SiBrN(CH3)2* → N(CH3)2* + SiBr* on Si-terminated tetragonal MoSi2(112) by harmonic transition-state theory on r²SCAN+rVV10//rev-vdW-DF2 (remark: the same calculation in rev-vdW-DF2 missed its lab check on barriers; the surface itself rearranges) → log10 of the reverse rate coefficient in s⁻¹ per surface site at 300 °C, for unit coverages of the reacting species 10.6
MoF5* + B* → MoF4* + BF* over Mo(110) at an B precoverage of 23.2 per nm², lateral cell area: 1.12 nm² by harmonic transition-state theory on optB88-vdW//rev-vdW-DF2 (remark: the same calculation in rev-vdW-DF2 missed its lab check on clean surfaces' barriers; an adsorbed state may be short-lived; a ligand has nearly left the adsorbed molecule; the barrier may be too high, as the path starts above the reactants' lowest state; only an estimate, as no saddle converged) → log10 of the reverse rate coefficient in s⁻¹ per surface site at 300 °C, for unit coverages of the reacting species -10.4